Crystal; Case; Functional; Remark; Areal density of Hf(film)–Ru(electrode) contacts [per nm²]; Shortest contact distance between film Hf and electrode Ru atoms [Å]; Mean contact distance d(Hf_film–Ru_electrode) [Å]; Areal density of Hf(film)–Al(electrode) contacts [per nm²]; Shortest contact distance between film Hf and electrode Al atoms [Å]; Mean contact distance d(Hf_film–Al_electrode) [Å]
shorted capacitor of tetragonal (P42/nmc) HfO2 (100) between RuAl(110) electrodes; 8 cation planes thick, clamped to the polar phase's lattice, pseudocubic indices, fourfold axis in the plane along the polar phase's long axis, CsCl-type RuAl strained to fit the film, abrupt single-domain model, at the narrower of its two interfaces; r²SCAN+rVV10; "not checked against measurements; the film's middle turned polar; the film reconstructed here"; 14.0; 2.76; 3.11; 12.7; 2.92; 3.14